Simulation summary

[WC] orthorhombic Nb₃CN₂ (Immm), neutral point defect v_{Nb} (site 1 of 2), 30-atom host supercell: near-Fermi-level density of states (DOS, window half-width ≈ 0.4 eV) = 0.373 states/eV per atom
[MACE-MPA-0 (machine-learned potential)] cubic Hf₄B₃C (Pm3̄m): cell volume per atom = 14 A^3/atom
[LDA] FePt2 (I4/mmm), (001) surface, 22.6 Å film: work function = 5.3 eV
[BEEF-vdW] rhombohedral Ge₁₄Sb₂Se₁₉ (R3), large pair separation (remark: doubtful: it includes the strain energy of another functional's geometry): pair interaction energy (negative = attractive) = -0.487 eV
[r2SCAN] orthorhombic Ni₄Au₃Al (Fmmm) (remark: doubtful: the average over energy may be far from the value at the Fermi level itself, and can even change the other way): near-Fermi-level density of states (DOS, window half-width ≈ 0.4 eV) = 0.801 states/eV per atom
[MACE-MPA-0 (machine-learned potential)] orthorhombic CrRh₂ (Cmcm) (remark: without LO-TO splitting): highest phonon wavenumber at q = 0 (without LO–TO splitting) = 239 cm^-1
[PET-OMat-S (machine-learned potential)] tetragonal ordered ZrIn₀.₅Al₀.₅ (I4̄m2): cell volume per atom = 21 A^3/atom
[HISS] rhombohedral Ba₂PtCuZn₆ (R3̄m), point defect Ga_{Zn}, 1 of 18 replaced: near-Fermi-level density of states (DOS, window half-width ≈ 0.4 eV) = 0.426 states/eV per atom